## tetragonal CsAuI₃ perovskite, (112) facet, terminated by I over I and Cs₂Au₂I₂
r2SCAN+rVV10 results
calculated forbidden gap width at the crystal surface: 0.54 eV